Calculations on pyrite-type palladium(II) fluoride with r²SCAN yield an average partial charge on palladium by Bader partitioning of 1.33 e and an average partial charge on fluorine by Bader partitioning of -0.67 e.
Calculations on Sc3Pd2Pt [P-3m1] with r²SCAN yield an average partial charge on scandium by Bader partitioning of 1.63 e, an average partial charge on palladium by Bader partitioning of -1.44 e and an average partial charge on platinum by Bader partitioning of -2.00 e.
With r²SCAN, we obtain for La6MgZn2 [Immm] an average partial charge on lanthanum by Bader partitioning of 0.56 e, an average partial charge on magnesium by Bader partitioning of -0.83 e and an average partial charge on zinc by Bader partitioning of -1.27 e.
Calculations on Cs2AgI5 [Fmmm] with r2SCAN+rVV10 yield an average partial charge on cesium by Bader partitioning of 0.83 e, an average partial charge on silver by Bader partitioning of 0.31 e and an average partial charge on iodine by Bader partitioning of -0.39 e.
With r²SCAN, we obtain for Co2RhS4 [Imma] an average partial charge on cobalt by Bader partitioning of 0.85 e, an average partial charge on rhodium by Bader partitioning of 0.62 e and an average partial charge on sulfur by Bader partitioning of -0.58 e.
With r²SCAN, we obtain for CrPt5Sb [P4/mmm] an average partial charge on chromium by Bader partitioning of 1.19 e, an average partial charge on platinum by Bader partitioning of -0.43 e and an average partial charge on antimony by Bader partitioning of 0.95 e.
Calculations on LaMnRhP2 [I-4m2] with r²SCAN yield an average partial charge on lanthanum by Bader partitioning of 1.59 e, an average partial charge on manganese by Bader partitioning of 0.83 e, an average partial charge on rhodium by Bader partitioning of -0.44 e and an average partial charge on phosphorus by Bader partitioning of -0.99 e.
Calculations on TiCoPtZn [F-43m] with r²SCAN yield an average partial charge on titanium by Bader partitioning of 1.52 e, an average partial charge on cobalt by Bader partitioning of -0.19 e, an average partial charge on platinum by Bader partitioning of -1.60 e and an average partial charge on zinc by Bader partitioning of 0.28 e.